1. H_i in amorphous SnO₂, EF − E_CBM = 0, Δμ = 0 with respect to ½H₂: HISS (remark: a learned potential made the glass; not checked against measurements) standard deviation over sites of the formation energy (charge +1) 0.33 eV, standard deviation over sites of the formation energy (charge -1, counting only the hydride at -1) 0.62 eV
2. O_i in amorphous In₂O₃, EF − E_CBM = 0, Δμ = 0 with respect to ½O₂: DD-PBE0 (remark: a learned potential made the glass; not checked against measurements, and a related check on crystals missed) standard deviation over sites of the formation energy (charge -2) 0.32 eV
3. O at an interstitial site in amorphous Ga-Zn oxide (Ga:Zn = 2:1 at. ratio), EF − E_CBM = 0, Δμ = 0 with respect to ½O₂: DFT (r2SCAN) (remark: a learned potential made the glass; not checked against measurements, and a related check on crystals missed) standard deviation over sites of the formation energy (charge 0) 0.15 eV, standard deviation over sites of the formation energy (charge -2) 0.41 eV
4. oxygen vacancy in amorphous In–Ga–Zn–O (In:Ga:Zn = 2:1:2), EF − E_CBM = 0, Δμ = 0 with respect to ½O₂: HSE06 (relaxed in HSE06) (remark: a learned potential made the glass; not checked against measurements) standard deviation over sites of the formation energy (charge +2) 0.57 eV
5. O at an interstitial site in amorphous Ga-Zn oxide (Ga:Zn = 5:1 at. ratio), EF − E_CBM = 0, Δμ = 0 with respect to ½O₂: hybrid DFT (HSE06) (remark: a learned potential made the glass; not checked against measurements, and a related check on crystals missed) standard deviation over sites of the formation energy (charge 0) 0.24 eV, standard deviation over sites of the formation energy (charge -2) 0.38 eV
6. one Cl atom replacing one O atom in amorphous In-Ga-Zn oxide (In:Ga:Zn atomic ratio 1:4:1), EF = EC, with ½Cl₂ and ½O₂ as reference states: hybrid DFT (HSE06) (remark: a learned potential made the glass; not checked against measurements; some of its traps are shallow in r2SCAN, and may ionise in a larger cell) standard deviation over sites of the formation energy (charge -1) 0.19 eV
7. Cl at an interstitial site in amorphous In-Ga oxide (In:Ga = 2:1 at. ratio), EF − E_CBM = 0, Δμ = 0 with respect to ½Cl₂: DD-PBE0 (remark: a learned potential made the glass; not checked against measurements) standard deviation over sites of the formation energy (charge -1) 0.33 eV
8. O vacancy occupied by a single H atom in amorphous In-Hf-Zn-O (In:Hf:Zn = 3:1:2), EF = EC, with ½O₂ and ½H₂ as reference states: DD-PBE0 (remark: a learned potential made the glass; not checked against measurements) standard deviation over sites of the formation energy (charge +1) 0.27 eV
9. O vacancy occupied by a single H atom in amorphous Al-Sn-Zn-O (Al:Sn:Zn = 1:2:4), EF = EC, with ½O₂ and ½H₂ as reference states: HISS (remark: a learned potential made the glass; not checked against measurements) standard deviation over sites of the formation energy (charge +1) 0.20 eV
10. interstitial O in amorphous In-Ga-Zn oxide (In:Ga:Zn = 1:3:2), Fermi level at the conduction band minimum, against ½O2: HSE06 (relaxed in HSE06) (remark: a learned potential made the glass; not checked against measurements, and a related check on crystals missed) standard deviation over sites of the formation energy (charge -1) 0.27 eV, standard deviation over sites of the formation energy (charge -2) 0.40 eV
11. H interstitial in 1:1:1 (In:Sn:Zn) amorphous In-Sn-Zn oxide, EF − E_CBM = 0, Δμ = 0 with respect to ½H₂: HSE06 (relaxed in HSE06) (remark: a learned potential made the glass; not checked against measurements; some of its traps are shallow in r2SCAN, and may ionise in a larger cell) standard deviation over sites of the formation energy (charge -1) 0.48 eV
12. interstitial H in amorphous In-Ga-Sn-Zn oxide (In:Ga:Sn:Zn = 2:1:1:2), Fermi level at the conduction band minimum, against ½H2: HSE06 (relaxed in HSE06) (remark: a learned potential made the glass; not checked against measurements; some of its traps are shallow in r2SCAN, and may ionise in a larger cell) standard deviation over sites of the formation energy (charge -1) 0.49 eV